Calculated properties

crystal & symmetry & system & theory & remark & result \\
\hline
WMoO₅ & Amm2 & +3.6% biaxial strain in the (001) plane & DFT-LDA & - & electronic DOS in a window of about ±0.2 eV centered on the Fermi energy 0.452 states/eV per atom; strain energy 56.17 meV/atom; average in-plane stress (σxx + σyy)/2 (tensile > 0) 17.65 GPa \\
PbSi₃C₃Sn & P3m1 & +1.6% biaxial strain in the (0001) plane, other dimensions held & optB88-vdW & doubtful: the k-mesh, or the interpolation on it, may be too coarse & electronic DOS in a window of about ±0.2 eV centered on the Fermi energy 0.218 states/eV per atom \\
Sb₂TiFeO₆ & Pmm2 & - & RPBE & not the ground state & electronic DOS in a window of about ±0.2 eV centered on the Fermi energy 0.168 states/eV per atom; spin polarization near the Fermi level -84.25 %; largest local spin magnetic moment μ_spin 3.413 μB \\
Cd₂LiGe & F4̄3m & on the lattice of Mg2LiGe & GGA-PBEsol & - & electronic DOS in a window of about ±0.2 eV centered on the Fermi energy 0.400 states/eV per atom; average Fermi velocity 9.250 10⁵ m/s \\